Calculated properties

DFT-r2SCAN gives In2AgSm (I4/mmm, No. 139) an energy of formation of -0.50 eV/atom. DFT-r2SCAN predicts that SnRh2Si (Pmmn, No. 59) has an energy of formation of -0.70 eV/atom. DFT-HSE06 predicts that MoSr3N4 (Pbca, No. 61) has an energy of formation of -0.93 eV/atom. DFT-HSE06 gives SnCdCu2Te2Se2 (Fmm2, No. 42) an energy of formation of -0.41 eV/atom. DFT-r2SCAN gives strontium orthostannate (Imma, No. 74) an energy of formation of -2.48 eV/atom. r2SCAN+rVV10 gives sodium orthostannate (P-1, No. 2) an energy of formation of -1.74 eV/atom. DFT-HSE06 predicts that IrP3O9 (P-1, No. 2) has an energy of formation of -1.91 eV/atom. DFT-r2SCAN predicts that Cr2ThSi2C (P4/mmm, No. 123) has an energy of formation of -0.45 eV/atom. DFT-r2SCAN predicts that Zr4BaS8 (R-3m, No. 166) has an energy of formation of -1.96 eV/atom. DFT-r2SCAN predicts that LaNi2Si (R-3m) has an energy of formation of -0.66 eV/atom. r2SCAN+U gives Fe2CuLi3O6 (C2/m, No. 12) an energy of formation of -1.70 eV/atom. DFT-r2SCAN gives CaCrTeO6 (P-31c) an energy of formation of -2.05 eV/atom. optB86b-vdW predicts that ikunolite (Bi4S3) has an energy of formation of -0.27 eV/atom. DFT-r2SCAN gives V2NH (P-3m1, No. 164) an energy of formation of -0.77 eV/atom. r2SCAN+rVV10 gives tin disulfide (P42/nmc, No. 137) an energy of formation of -0.41 eV/atom. In experiments on SnS2 (P-3m1), the formation enthalpy is -40 kcal/mol, or -0.578 eV/atom (298 K). r2SCAN+U predicts that CoCuAg2O4 (P2/m, No. 10) has an energy of formation of -0.71 eV/atom. DFT-r2SCAN predicts that CdCu2GeTe2S2 (C2, No. 5) has an energy of formation of -0.35 eV/atom. r2SCAN+rVV10 predicts that Zn4TeSe3 (Pmn21, No. 31) has an energy of formation of -0.74 eV/atom. HSE06+D3 predicts that SnBaS3 (Pnma, No. 62) has an energy of formation of -1.39 eV/atom. r2SCAN+rVV10 gives ZnCd4Te5 (I-4, No. 82) an energy of formation of -0.52 eV/atom. HSE06+D3 gives cadmium selenide (P6222, No. 180) an energy of formation of -0.63 eV/atom. Experiment gives CdSe (α, P63mc) a formation enthalpy of -136.6 kJ/mol (298.15 K, emf). DFT-r2SCAN predicts that Ga3YN4 (Cm, No. 8) has an energy of formation of -0.75 eV/atom. DFT-r2SCAN gives Sc3N2 (R-3m, No. 166) an energy of formation of -1.74 eV/atom. DFT-r2SCAN predicts that Ga2AsSe (P4/mmm, No. 123) has an energy of formation of -0.26 eV/atom.